Computed values

orthorhombic NaI·H2O (Pmma) was studied in r2SCAN+rVV10 shifted to the HSE06 gap, where its refractive index at long wavelengths equals 1.71, its electronic permittivity equals 2.94, its refractive index at 589 nm equals 1.75, its birefringence at long wavelengths equals 0.059, its birefringence at 589 nm equals 0.064 and its Abbe number equals 29.
triclinic PdCo2KCl8 (P-1) was studied in r2SCAN+U+rVV10 shifted to the HSE06 gap, where its refractive index at long wavelengths equals 2.15, its electronic permittivity equals 4.61, its refractive index at 589 nm equals 2.38, its birefringence at long wavelengths equals 0.135, its birefringence at 589 nm equals 0.267 and its onset of direct absorption at 1 per μm equals 1.46 eV.